{"compound": "CePdSb", "space_group": "P63/mmc", "method": "PET-OMat-S (machine-learned potential)", "atomic volume [Å^3/atom]": 25}
{"compound": "BaMg3La2", "space_group": "P4/mmm", "system": "(101) surface plane, 11.4 Å thick", "method": "hybrid DFT (HSE06)", "DOS within ~0.2 eV of E_F [states/eV per atom]": 0.967}
{"compound": "RbKNaSb", "space_group": "F-43m", "system": "bismuth substituting for antimony (BiSb), 1 of 8 replaced", "method": "DFT (PBEsol)", "energy of substitution [eV]": 0.1}
{"compound": "Ti3Ga2N", "space_group": "P4132", "system": "neutral gallium vacancy (VGa), 24-atom host supercell, chemical potentials taken from the elemental phases", "method": "vdW-DF", "remark": "doubtful: it includes the strain energy of another functional's geometry", "formation enthalpy [eV]": 1.6}
{"compound": "In3Al3As4Sb2", "space_group": "Cm", "system": "lead substituting for indium (PbIn) (next to 2 As and 2 Sb), 1 of 9 replaced", "method": "PBEsol+D3", "remark": "doubtful: it includes the strain energy of another functional's geometry", "energy of substitution [eV]": 1.0}
{"compound": "Ba2Ag2AsSb", "space_group": "P-6m2", "system": "neutral As vacancy, 24-atom cell, from the pure elements", "method": "SevenNet-l3i5 (machine-learned potential)", "formation enthalpy [eV]": 1.9}
{"compound": "Mg2Sc6O", "space_group": "Fm-3m", "method": "DFT (r2SCAN)", "atomic volume [Å^3/atom]": 21}
{"compound": "Ba2TlPCl2", "space_group": "P-6m2", "method": "DFT (PBEsol)", "atomic volume [Å^3/atom]": 33}